Formula & Space group & Case & Method & Remark & Result \\
\hline
BaCuAs & No. 109 & (100) slab, film thickness 11.0 Å & optPBE-vdW & doubtful: it includes the strain energy of another functional's geometry & γ$_{surf}$ 0.93 J m⁻² \\
Ta$_{2}$IrRu$_{5}$Si$_{4}$ & No. 139 & - & HISS & - & DOS near E$_{F}$ (about ±0.4 eV) 0.373 states/eV per atom; E$_{mix}$ (ref. TaRu$_{3}$Si$_{2}$ and TaIr$_{3}$Si$_{2}$, both P4/mmm) -15.90 meV atom⁻¹ \\
inverse perovskite Ba$_{3}$SiO & - & nitrogen dopant on an oxygen site, sublattice concentration 1/8 & r2SCAN meta-GGA & - & a-axis length 7.618 Å; b-axis lattice constant 10.76 Å; lattice constant c 7.563 Å; average bond length at the dopant site (6 nearest neighbors) 2.706 Å; per-atom volume change ΔV/V$_{0}$ 0.225 % \\
ZnTe & F-43m & Be substituting for Zn, 1 in 16 & HSE06 hybrid DFT & - & substitution energy E$_{sub}$ 0.36 eV \\
LaPtAs & No. 109 & (110) slab, film thickness 5.9 Å & DFT (PBEsol) & - & valence band maximum below the vacuum level 3.68 eV \\
LaRhAsO & No. 129 & lead dopant on an arsenic site, sublattice concentration 1/8 & HSE06 hybrid DFT & - & substitution energy E$_{sub}$ 1.09 eV \\
PtPd8Sn2 & - & (001) film, about 12 Å thick (on the ordered crystal's own axes), with Ni for the outermost Pd & HSE12s & - & calculated band-gap energy 0.00 eV \\
UPb$_{2}$TeO$_{8}$ & No. 14 & neutral tellurium on the lead site, 24-atom simulation cell, with respect to the elemental phases & HSE06 hybrid DFT & doubtful: it includes the strain energy of another functional's geometry & formation energy E$_{f}$ 2.63 eV \\